| Crystal | Space group | Case | Method | Remark | Result |
|---|---|---|---|---|---|
| Cu3Ge | I4/mmm | - | r2SCAN+SOC | - | density of states within about 0.2 eV of the Fermi energy 0.244 states/eV per atom; average v_F 8.929 10⁵ m/s |
| CaPtAl | Pnma | (1 0 0) surface, 3.5 Å film | r2SCAN+D3(BJ)-ATM+SOC | doubtful | density of states within about 0.2 eV of the Fermi energy 0.561 states/eV per atom |
| NbNiAs | Pnma | (0 0 1) surface, 3.6 Å film | DFT-HSE06 | - | density of states within about 0.2 eV of the Fermi energy 0.781 states/eV per atom |
| Y2FeCo3 | P63/mmc | (10-10) surface, 4.4 Å film | DFT-PBEsol | - | density of states within about 0.2 eV of the Fermi energy 1.252 states/eV per atom; spin polarisation near the Fermi level -54.34 %; largest single-site spin moment (m_max) 2.516 μ_B |
| CoPt4 | I4/m | (1 1 0) surface, 12.9 Å film | DFT-r2SCAN | - | density of states within about 0.2 eV of the Fermi energy 1.053 states/eV per atom; spin polarisation near the Fermi level -21.83 %; largest single-site spin moment (m_max) 2.219 μ_B |
| La2Al2Se | R-3m | (10-11) surface, 14.9 Å film | optB88-vdW | - | density of states within about 0.2 eV of the Fermi energy 0.548 states/eV per atom |
| AgInS2 | Pmn21 | - | PBEsol+D3(BJ) | - | density of states within about 0.2 eV of the Fermi energy 0.070 states/eV per atom |
| Ca5Au2 | C2/c | (001) surface, 3.8 Å film | r2SCAN+D3(BJ)-ATM | - | density of states within about 0.2 eV of the Fermi energy 0.507 states/eV per atom |